Rb2Nd2US6 (C2/m)
functional: r2SCAN+rVV10 shifted to the HSE06 gap
zero-frequency electronic refractive index: 2.05
optical permittivity ε_opt: 4.19
RI at 589 nm: 2.12
zero-frequency electronic birefringence Δn(0): 0.154
optical birefringence at 589 nm: 0.186
direct-transition absorption onset at α = 1 × 10⁴ cm⁻¹: 3.37 eV

C10H9ClN4S (P-1, triclinic)
functional: r2SCAN+rVV10 shifted to the HSE06 gap
zero-frequency electronic refractive index: 1.88
optical permittivity ε_opt: 3.52
RI at 589 nm: 1.96
zero-frequency electronic birefringence Δn(0): 0.567
optical birefringence at 589 nm: 0.695
Abbe value: 11

La4Ga6O15 (Ima2, orthorhombic)
functional: r2SCAN shifted to the HSE06 gap
zero-frequency electronic refractive index: 1.90
optical permittivity ε_opt: 3.61
RI at 589 nm: 1.93
zero-frequency electronic birefringence Δn(0): 0.040
optical birefringence at 589 nm: 0.041
Abbe value: 42

C8H5FeNO2S (P-1)
functional: r2SCAN+rVV10 shifted to the HSE06 gap
zero-frequency electronic refractive index: 1.83
optical permittivity ε_opt: 3.35
RI at 589 nm: 1.87
zero-frequency electronic birefringence Δn(0): 0.226
optical birefringence at 589 nm: 0.243
Abbe value: 27

Li3BaP2 (C2/m)
functional: r2SCAN shifted to the HSE06 gap
zero-frequency electronic refractive index: 2.76
optical permittivity ε_opt: 7.64
RI at 589 nm: 3.10
zero-frequency electronic birefringence Δn(0): 0.131
optical birefringence at 589 nm: 0.097
direct-transition absorption onset at α = 1 × 10⁴ cm⁻¹: 1.70 eV

C14H14F6N2O6S2 (P-1, triclinic)
functional: r2SCAN+rVV10 shifted to the HSE06 gap
zero-frequency electronic refractive index: 1.65
optical permittivity ε_opt: 2.73
RI at 589 nm: 1.69
zero-frequency electronic birefringence Δn(0): 0.249
optical birefringence at 589 nm: 0.289
Abbe value: 25

C16H19NO2S (P-1)
functional: r2SCAN+rVV10 shifted to the HSE06 gap
zero-frequency electronic refractive index: 1.75
optical permittivity ε_opt: 3.08
RI at 589 nm: 1.80
zero-frequency electronic birefringence Δn(0): 0.268
optical birefringence at 589 nm: 0.301
Abbe value: 24

LiMg2ScSe4 (P2/m)
functional: r2SCAN shifted to the HSE06 gap
zero-frequency electronic refractive index: 2.55
optical permittivity ε_opt: 6.50
RI at 589 nm: 2.78
zero-frequency electronic birefringence Δn(0): 0.109
optical birefringence at 589 nm: 0.158
direct-transition absorption onset at α = 1 × 10⁴ cm⁻¹: 2.24 eV

RbNaZnBr4 (P2_1/m, monoclinic)
functional: r2SCAN+rVV10 shifted to the HSE06 gap
zero-frequency electronic refractive index: 1.74
optical permittivity ε_opt: 3.02
RI at 589 nm: 1.77
zero-frequency electronic birefringence Δn(0): 0.012
optical birefringence at 589 nm: 0.012
Abbe value: 34

CrHfVO6 (P42nm)
functional: r2SCAN+U shifted to the HSE06 gap
zero-frequency electronic refractive index: 2.60
optical permittivity ε_opt: 6.76
RI at 589 nm: 3.04
zero-frequency electronic birefringence Δn(0): 0.154
optical birefringence at 589 nm: 0.129
direct-transition absorption onset at α = 1 × 10⁴ cm⁻¹: 2.22 eV

Na2Tl3Br5 (C2/m)
functional: r2SCAN+rVV10 shifted to the HSE06 gap
zero-frequency electronic refractive index: 2.05
optical permittivity ε_opt: 4.21
RI at 589 nm: 2.14
zero-frequency electronic birefringence Δn(0): 0.061
optical birefringence at 589 nm: 0.071
Abbe value: 15

K6GeBr8 (R-3)
functional: r2SCAN+rVV10 shifted to the HSE06 gap
zero-frequency electronic refractive index: 1.79
optical permittivity ε_opt: 3.19
RI at 589 nm: 1.84
zero-frequency electronic birefringence Δn(0): 0.002
optical birefringence at 589 nm: 0.003
Abbe value: 21

Y(SeO4)Cl (C2/m)
functional: r2SCAN shifted to the HSE06 gap
zero-frequency electronic refractive index: 1.79
optical permittivity ε_opt: 3.21
RI at 589 nm: 1.82
zero-frequency electronic birefringence Δn(0): 0.117
optical birefringence at 589 nm: 0.126
Abbe value: 44

Mg3Nb2O8 (C2/m, monoclinic)
functional: r2SCAN shifted to the HSE06 gap
zero-frequency electronic refractive index: 1.91
optical permittivity ε_opt: 3.65
RI at 589 nm: 1.94
zero-frequency electronic birefringence Δn(0): 0.044
optical birefringence at 589 nm: 0.046
Abbe value: 41

quadruple perovskite CaCu3Mn4O12 (Im-3, cubic)
functional: r2SCAN+U shifted to the HSE06 gap
zero-frequency electronic refractive index: 2.77
optical permittivity ε_opt: 7.65
RI at 589 nm: 3.18
direct-transition absorption onset at α = 1 × 10⁴ cm⁻¹: 2.19 eV
theoretical onset–gap separation (E_onset − E_gap): 0.90 eV
direct-transition absorption onset at α = 10 × 10⁴ cm⁻¹: 2.84 eV

Rb3TiF6 (P-1, triclinic)
functional: r2SCAN+U shifted to the HSE06 gap
zero-frequency electronic refractive index: 1.45
optical permittivity ε_opt: 2.11
RI at 589 nm: 1.46
zero-frequency electronic birefringence Δn(0): 0.007
optical birefringence at 589 nm: 0.007
Abbe value: 83

C16H15NO4S (P-1, triclinic)
functional: r2SCAN+rVV10 shifted to the HSE06 gap
zero-frequency electronic refractive index: 1.79
optical permittivity ε_opt: 3.21
RI at 589 nm: 1.84
zero-frequency electronic birefringence Δn(0): 0.284
optical birefringence at 589 nm: 0.322
Abbe value: 21

Cs2RbAu3Bi2 (R-3m, rhombohedral)
functional: r2SCAN+rVV10 shifted to the HSE06 gap
zero-frequency electronic refractive index: 3.04
optical permittivity ε_opt: 9.24
RI at 589 nm: 4.37
zero-frequency electronic birefringence Δn(0): 0.167
optical birefringence at 589 nm: 0.153
direct-transition absorption onset at α = 1 × 10⁴ cm⁻¹: 1.89 eV

Gd2YTaO7 (Cmcm, orthorhombic)
functional: r2SCAN shifted to the HSE06 gap
zero-frequency electronic refractive index: 2.03
optical permittivity ε_opt: 4.11
RI at 589 nm: 2.06
zero-frequency electronic birefringence Δn(0): 0.049
optical birefringence at 589 nm: 0.055
Abbe value: 39

BaYAlS4 (P21/m)
functional: r2SCAN+rVV10 shifted to the HSE06 gap
zero-frequency electronic refractive index: 2.26
optical permittivity ε_opt: 5.13
RI at 589 nm: 2.36
zero-frequency electronic birefringence Δn(0): 0.065
optical birefringence at 589 nm: 0.064
Abbe value: 18

Sr3SbN (P6_3/mmc, hexagonal)
functional: r2SCAN+rVV10 shifted to the HSE06 gap
zero-frequency electronic refractive index: 2.83
optical permittivity ε_opt: 8.02
RI at 589 nm: 3.35
zero-frequency electronic birefringence Δn(0): 0.153
optical birefringence at 589 nm: 0.060
direct-transition absorption onset at α = 1 × 10⁴ cm⁻¹: 1.57 eV

calcium magnesium tungstate (I4/m, tetragonal)
functional: r2SCAN shifted to the HSE06 gap
zero-frequency electronic refractive index: 2.05
optical permittivity ε_opt: 4.22
RI at 589 nm: 2.11
zero-frequency electronic birefringence Δn(0): 0.015
optical birefringence at 589 nm: 0.013
Abbe value: 26

BaHo2CuO5 (Pnma)
functional: r2SCAN shifted to the HSE06 gap
zero-frequency electronic refractive index: 2.00
optical permittivity ε_opt: 4.01
RI at 589 nm: 2.05
zero-frequency electronic birefringence Δn(0): 0.084
optical birefringence at 589 nm: 0.108
Abbe value: 27

Li3ScIn2O6 (C2/m)
functional: r2SCAN shifted to the HSE06 gap
zero-frequency electronic refractive index: 1.90
optical permittivity ε_opt: 3.63
RI at 589 nm: 1.94
zero-frequency electronic birefringence Δn(0): 0.068
optical birefringence at 589 nm: 0.072
Abbe value: 37